Relaxed structures from a DFT study of Hf on Al's site next to Mg on Al's site in AlN (P63mc)

They can include metastable forms, forms that only their symmetry keeps from distorting, and reference structures, such as a clean host or a free molecule. Many lattices were held, and may come from another functional. Learned potentials proposed many of the starting structures, and made any amorphous part.

A supercell with the defect (78 Al, 1 Hf, 1 Mg and 80 N atoms, charge -1, net moment 1 μB), relaxed in HSE06:
160
Lattice="-12.4285 0 0 6.2142 -5.3817 9.9579 -1.5536 13.4542 0" pbc="T T T"
Al -9.296 1.754 0.029
Al -7.76 4.48 0.008
Al -4.665 4.486 0.001
Al -9.306 7.147 0.008
Al -6.217 7.176 0.005
Al -3.121 7.166 0
Al -1.58 9.83 0.016
Al -7.77 9.874 0
Al -9.352 12.596 0.031
Al -6.231 12.562 0.002
Al -3.151 12.553 0.018
N -7.746 -0.901 1.938
N -4.662 -0.893 1.902
N -1.578 -0.887 1.922
N -9.312 1.818 1.935
N -6.214 1.79 1.891
N -3.108 1.797 1.899
N 0.005 1.796 1.892
N -10.877 4.484 1.896
N -7.762 4.494 1.91
N -4.661 4.482 1.901
N -1.553 4.484 1.896
N -9.316 7.168 1.908
N -6.215 7.174 1.908
N -3.114 7.163 1.902
N 0.002 7.171 1.893
N -1.558 9.836 1.921
N -10.874 9.87 1.885
N -7.765 9.865 1.903
N -4.663 9.866 1.904
N -10.893 -0.906 2.001
Al -10.862 0.911 2.513
Al -7.768 0.898 2.501
Al -4.662 0.898 2.488
Al -1.553 0.901 2.492
Al -9.32 3.603 2.498
Al -6.215 3.581 2.484
Al -3.104 3.587 2.485
Al 0.002 3.591 2.491
Al -10.877 6.274 2.486
Al -7.762 6.281 2.521
Al -4.666 6.273 2.496
Al -1.551 6.277 2.483
Al -9.321 8.969 2.482
Al -6.215 8.966 2.494
Al -3.114 8.958 2.488
Al 0.004 8.964 2.489
Al -1.585 11.642 2.484
Al -10.859 11.665 2.512
Al -7.756 11.66 2.497
Al -4.671 11.664 2.492
N -9.318 -1.797 4.405
N -6.209 -1.787 4.394
N -3.11 -1.787 4.385
N -0.015 -1.8 4.393
N -7.768 0.902 4.4
N -4.657 0.895 4.389
N -1.55 0.901 4.392
N 1.548 0.907 4.405
N -9.332 3.593 4.388
N -6.21 3.574 4.371
N -3.098 3.582 4.381
N -0.002 3.59 4.391
N -7.762 6.282 4.429
N -4.66 6.271 4.396
N -1.548 6.274 4.375
N 1.544 6.273 4.376
N -9.328 8.978 4.368
N -6.215 8.973 4.396
N -3.107 8.966 4.38
N 0.006 8.965 4.388
Al -7.767 -0.894 4.981
Al -4.657 -0.899 4.986
Al -1.556 -0.897 4.979
Al 1.544 -0.899 4.965
Al -9.324 1.801 4.986
Al -6.211 1.789 4.986
Al -3.105 1.79 4.977
Al -0.002 1.8 4.988
Al -7.767 4.46 4.994
Al -4.662 4.463 4.957
Al -1.553 4.487 4.981
Al 1.554 4.489 4.986
Al -9.344 7.187 4.989
Al -6.201 7.183 5.025
Al -3.095 7.174 4.961
Al -0.001 7.172 4.982
Al -7.782 9.872 4.959
Al -4.651 9.875 4.963
Al -1.551 9.864 4.969
Al 1.554 9.865 4.988
N -6.242 -3.566 6.845
N -3.074 -3.553 6.846
N -7.767 4.334 6.841
N -4.653 4.441 6.843
N -3.068 7.18 6.843
N 2.98 7.249 6.837
N 0.01 -3.582 6.861
N 3.091 -3.562 6.882
N -7.774 -0.891 6.878
N -4.651 -0.907 6.886
N -1.549 -0.891 6.88
N 1.543 -0.894 6.872
N -6.197 1.759 6.883
N -3.101 1.78 6.876
N -0.005 1.799 6.885
N 3.089 1.769 6.882
N -1.556 4.484 6.883
N 1.549 4.485 6.886
N -6.094 7.245 6.921
N -0.026 7.175 6.878
Al -4.596 6.243 7.379
Mg -7.808 6.255 7.431
Al -6.207 9.045 7.38
Al -3.094 8.973 7.439
Al -6.222 -1.784 7.46
Al -3.092 -1.792 7.485
Al 0 -1.797 7.462
Al 3.097 -1.781 7.463
Al -7.772 0.9 7.464
Al -4.65 0.883 7.473
Al -1.549 0.894 7.472
Al 1.543 0.891 7.467
Al -6.219 3.562 7.457
Al -3.101 3.57 7.464
Al 0 3.592 7.476
Al 3.108 3.566 7.465
Al -1.556 6.282 7.486
Al 1.536 6.295 7.466
Al -0.001 8.969 7.461
Al 3.086 8.976 7.458
N -1.512 -4.462 9.324
N -4.704 -4.274 9.255
N -4.506 6.131 9.251
N 1.56 -4.481 9.365
N 4.651 -4.477 9.372
N -3.088 -1.799 9.386
N 0.007 -1.789 9.367
N 3.102 -1.785 9.368
N -6.236 -1.749 9.361
N -4.652 0.888 9.373
N -1.543 0.886 9.371
N 1.543 0.892 9.371
N 4.651 0.906 9.367
N -3.079 3.54 9.367
N -6.215 3.572 9.369
N -0.004 3.587 9.375
N 3.084 3.561 9.373
N -1.564 6.29 9.386
N 1.519 6.279 9.371
N 4.561 6.221 9.5
Hf -6.108 7.237 9.844
Al 0.013 -3.583 9.944
Al -6.258 -3.525 9.945
Al -4.63 4.412 9.942
Al 3.102 -3.583 9.954
Al -4.652 -0.91 9.954
Al 4.647 -0.878 9.954
Al -6.213 1.782 9.952
Al 1.55 4.488 9.955
